ScTeSe4 in C2/m, two-dimensional structure, thickness 1 layer | DFT (LDA) (remark: doubtful: it includes the strain energy of another functional's geometry) | formation energy from the elements -0.6 eV/atom